La2Mn2CSi2 (C2/m) was studied in GGA-PBEsol, where its mean distance from the Si site to its 3 nearest neighbours equals 2.306 Å.